Computed values

face-centered cubic Au, (110) face, 4.3 Å thick film
functional: DFT-PBEsol
D(E) averaged from about 0.2 eV below to about 0.2 eV above E$_F$: 0.384 states/eV per atom

ilmenite-type MgSnO$_3$, (11-20) face, 5.3 Å thick film
functional: DFT-PBEsol
mean nearest-neighbour (NN) spacing: 2.002 angstrom
slab thickness d between the centres of the outermost atoms: 4.387 angstrom
minimum distance between any two atoms: 1.974 angstrom

C3GeSi6 (Cm), Al substituting for C (site 1 of 3), 1 in 9
functional: DFT-PBEsol
D(E) averaged from about 0.4 eV below to about 0.4 eV above E$_F$: 0.162 states/eV per atom

corundum-type In$_2$O$_3$ (R-3c), (0001) face, 9.8 Å thick film
functional: DFT-PBEsol
remark: doubtful: it includes the strain energy of another functional's geometry
γ$_{surf}$: 1.10 J m-2